We ran r2SCAN+rVV10 on C4H8Br4O2Sn (space group Pbcn) and found that its tin 5s occupation number per atom is 1.1, its occupied Sn 5s band center relative to the valence band maximum is -7.47 eV, its tin 5p occupation number per atom is 1.2, its occupied Sn 5p band center relative to the valence band maximum is -3.09 eV, its hydrogen 1s occupation number per atom is 0.7 and its occupied H 1s band center relative to the valence band maximum is -5.04 eV. When Ni2Zn3 (space group R-3m) is calculated with r2SCAN meta-GGA, the nearest-neighbour Ni–Zn distance is 2.45 Å. We ran r2SCAN+rVV10 on HSO3F (space group P212121) and found that its shear modulus μ is 10.1 GPa, its elastic modulus (E) is 24.4 GPa, its Poisson's ratio is 0.21, its ρ is 2.34 g/cc, its bulk modulus −V(∂P/∂V) is 12.5 GPa and its elastic anisotropy index Aᵁ is 1.3. When BaCu2F8 (space group C2) is calculated with r2SCAN + SOC, the valence-band spin-splitting energy is 8 meV and the conduction-band spin splitting is 2 meV. We ran r2SCAN meta-GGA on VWMo6 (space group P4/mmm) (remark: metallic, and in good metals electrons carry most of the heat) and found that its electronic heat conductivity λe at 300 K by the Wiedemann–Franz–Lorenz law is 110 W/(m·K), its Pugh's ratio B/G is 2.16, its longitudinal sound velocity is 6.31 km/s, its transverse acoustic velocity is 3.38 km/s, its Debye-averaged speed of sound is 3.77 km/s, its Debye temperature is 452 K and its minimum phonon thermal conductivity is 1.2 W/(m·K). When Eu(OH)3 (space group P63/m) is calculated with HSE06 hybrid DFT, the calculated electronic band gap is 3.29 eV. We ran r2SCAN meta-GGA on Cu2ZnInS4 (space group I-42m) and found that its highest pure quadrupole resonance frequency of sulfur is 3.68 MHz. We ran HSE06 hybrid DFT on Ti(SeO3)2 (space group P21/c) and found that its calculated electronic band gap is 4.03 eV. We ran r2SCAN meta-GGA on MgCrPuO6 (space group P21/c) and found that its energy separation to the next valence band of the same spin is 0.00 eV. We ran r2SCAN meta-GGA on UCoAl (space group P-62m) and found that its colour parameter L* is 80, its a* value is 1, its b* is 2 and its C*ab is 2. When Li4SrAs2 (space group R-3m) is calculated with HSE06 hybrid DFT, the calculated minimum direct band gap is 2.12 eV and the calculated Eg^SOC is 1.39 eV. When CaFeNiGe2 (space group I-4m2) is calculated with r2SCAN meta-GGA, the calculated electronic band gap is 0.00 eV. We ran r2SCAN meta-GGA on LaCo8P5 (space group Pmmn) and found that its elastic tensor component C44 is 109 GPa, its elastic tensor component C55 is 104 GPa and its elastic tensor component C66 is 111 GPa. We ran r2SCAN meta-GGA on LaTa4O12 (space group Im-3m) and found that its plasma frequency ωp is 0.54 eV, its Fermi velocity vF (rms) is 0.95 ×10⁵ m/s, its ρλ is 183 ×10⁻¹⁶ Ω m² and its transport spin polarisation is -86 %. When RbMnTe2 (space group I-4m2) is calculated with r2SCAN+rVV10, the abs(m_spin) on Mn (SOC) is 4.14 μB and the total spin magnetization with SOC is 4.04 μB per formula unit. When LaMg2 (space group P6/mmm) is calculated with r2SCAN meta-GGA, the colour parameter L* is 87, the a* value is -2, the b* is 4 and the C*ab is 5.